Q: What does r2SCAN+rVV10 give for europium(II) iodide (EuI$_2$) in Pbca?
A: The single-axis rms displacement u$_{rms}$ (Eu, 0 K) is 0.043 Å and the single-axis rms displacement u$_{rms}$ (I, 0 K) is 0.047 Å.

Task: estimate the r2SCAN result for PdEuKO$_3$ in C2/m.
Answer: single-axis rms displacement u$_{rms}$ (K, 298 K) 0.111 Å, single-axis rms displacement u$_{rms}$ (Eu, 298 K) 0.076 Å, single-axis rms displacement u$_{rms}$ (Pd, 298 K) 0.069 Å and single-axis rms displacement u$_{rms}$ (O, 298 K) 0.097 Å

Q: What does r2SCAN and r2SCAN+rVV10 give for AlGaSeS in P3m1 (remark: signs depend on the cell's orientation)?
A: The ionic contribution to the electro-optic coefficient r$_{33}$ is -0.18 pm/V, the ionic contribution to the electro-optic coefficient r$_{22}$ is -0.11 pm/V, the ionic contribution to the electro-optic coefficient r$_{51}$ is -0.07 pm/V and the ionic contribution to the electro-optic coefficient r$_{13}$ is -0.04 pm/V.

Task: estimate the HSE06 with spin–orbit coupling result for free carriers (electrons) in ZnMg$_2$P$_2$ in P3m1.
Answer: S at carrier concentration 1e+18 cm⁻³ and T = 900 K -647 uV/K, S at carrier concentration 1e+19 cm⁻³ and T = 900 K -449 uV/K, S at carrier concentration 1e+20 cm⁻³ and T = 900 K -259 uV/K and S at carrier concentration 1e+21 cm⁻³ and T = 900 K -108 uV/K